Calculated properties

According to HSE06, the point defect V_Tm in orthorhombic perovskite TmLaO3 (remark: further charges may be stable; 4f levels left out) has a transition level above valence band (+3/+2) of 0.53 eV, a transition level below conduction band (+3/+2) of 5.92 eV, a transition level above valence band (+2/+1) of 0.76 eV, a transition level below conduction band (+2/+1) of 5.69 eV, a transition level above valence band (+1/-3) of 1.37 eV and a transition level below conduction band (+1/-3) of 5.08 eV.
According to HSE06, C on O's site in Y6SeO12 (R-3) (site 18f at 0.03 0.23 0.4) has a transition level above valence band (+4/+2) of 1.79 eV, a transition level below conduction band (+4/+2) of 2.13 eV, a transition level above valence band (+2/0) of 2.15 eV and a transition level below conduction band (+2/0) of 1.77 eV.
According to r²SCAN+rVV10 with HSE06 band edges, the point defect S_F in C22H8F8 (P-1) (on the 2i (0.49, 0.99, 0.35) site) has a transition level above valence band (0/-1) of 1.74 eV and a transition level below conduction band (0/-1) of 1.69 eV.
According to r²SCAN+rVV10 with HSE06 band edges, the point defect Zn_Se in MgZnSe2 (magnesium zinc selenide) (P-4m2) (remark: further charges may be stable) has a transition level above valence band (0/-1) of 2.75 eV and a transition level below conduction band (0/-1) of 0.19 eV.
At the HSE06 level, the point defect Cu_i in aragonite calcium carbonate shows a transition level above valence band (+2/+1) of 1.54 eV, a transition level below conduction band (+2/+1) of 4.68 eV, a transition level above valence band (+1/-1) of 5.44 eV and a transition level below conduction band (+1/-1) of 0.77 eV.
At the HSE06 level, the point defect Fe_Sb in valentinite (antimony(III) oxide) (remark: further charges may be stable) shows a transition level above valence band (+1/0) of 0.15 eV, a transition level below conduction band (+1/0) of 3.05 eV, a transition level above valence band (0/-1) of 0.82 eV, a transition level below conduction band (0/-1) of 2.37 eV, a transition level above valence band (-1/-3) of 3.15 eV and a transition level below conduction band (-1/-3) of 0.05 eV.
At the DD-RSH-CAM level, H vacancy in C2H3ClCuN (Pnma) (site 4c at 0.2 0.25 0.43) (remark: The perfect crystal gains by a distortion that a defect or a carrier set off in another calculation, so it is probably unstable at 0 K, and these numbers are for the undistorted form) shows a transition level above valence band (0/-1) of 3.90 eV and a transition level below conduction band (0/-1) of 2.70 eV.
According to HSE06, the point defect H_i in InGaN2 (indium gallium nitride) (I-42d) has a transition level above valence band (+1/0) of 1.49 eV and a transition level below conduction band (+1/0) of 0.01 eV.
At the HSE06 level, a vanadium dopant on a Cd site in CdHgTeSe (R3m) shows a transition level above valence band (+1/0) of 0.25 eV and a transition level below conduction band (+1/0) of 0.15 eV.
At the r²SCAN with HSE06 band edges level, the point defect F_S in CuBSeS (Cc) (remark: further charges may be stable) shows a transition level above valence band (+1/-1) of 1.43 eV and a transition level below conduction band (+1/-1) of 0.95 eV.
At the r²SCAN with HSE06 band edges level, Sm on Ag's site in Ag3AuSe2 (I4132) (remark: further charges may be stable; 4f levels left out) shows a transition level above valence band (+2/+1) of 0.86 eV, a transition level below conduction band (+2/+1) of 0.03 eV, a transition level above valence band (+1/0) of 0.88 eV and a transition level below conduction band (+1/0) of 0.01 eV.
According to r²SCAN+rVV10 with HSE06 band edges, the point defect Li_Hg in HgCd2S3 (mercury cadmium sulfide) (Cc) has a transition level above valence band (+1/0) of 0.04 eV, a transition level below conduction band (+1/0) of 1.48 eV, a transition level above valence band (0/-1) of 0.06 eV and a transition level below conduction band (0/-1) of 1.47 eV.
At the r²SCAN+rVV10 with HSE06 band edges level, the point defect F_Se in Bi3InSn2Se8 (bismuth indium tin selenide) (C2/m) (on the 4i (0.12, 0, 0.46) site) shows a transition level above valence band (+1/0) of 0.65 eV and a transition level below conduction band (+1/0) of 0.00 eV.
At the HSE06 level, the point defect F_S in Tb3CuSnS7 (terbium copper tin sulfide) (P63) (Wyckoff position 6c at (0.12, 0.26, 0.58)) (remark: 4f levels left out) shows a transition level above valence band (+1/-1) of 2.00 eV and a transition level below conduction band (+1/-1) of 0.56 eV.
According to HSE06, the (Mg_Si + S_C) complex in 4H-silicon carbide (remark: at or just beyond a band edge in HSE06) has a transition level above valence band (+2/+1) of -0.03 eV and a transition level below conduction band (+2/+1) of 3.17 eV.
According to r²SCAN with HSE06 band edges, the point defect As_Si in TiFeRuSi (titanium iron ruthenium silicide) (F-43m) has a transition level above valence band (+1/0) of 1.37 eV and a transition level below conduction band (+1/0) of 0.00 eV.